Computed values

Ga5AlP4Sb2 (Pmm2) / rev-vdW-DF2 / calculated largest spacing between adjacent energy levels near the Fermi level 0.322 eV / calculated electronic gap between occupied and empty levels 0.322 eV
LiRaFeF₆ (P312, trigonal), (112̄0) face, 5.3 Å thick film / HSE06 hybrid DFT / specific surface energy 0.4 J m-2
TaMo₂ (P3̄m1, trigonal), substitutional Re on the Mo site (next to 2 Mo and 6 Ta), 1 in every 24 substituted / HSE06 hybrid DFT / ΔE_sub -0.7 eV
Mg₃ZnSeS₂Te (Pmm2, orthorhombic) / PBEsol+D3(BJ) (remark: doubtful: it includes the strain energy of another functional's geometry) / ΔE_mix vs. Pmm2 Mg₃ZnSe₃Te and Pmm2 Mg₃ZnS₃Te 7.371 meV per atom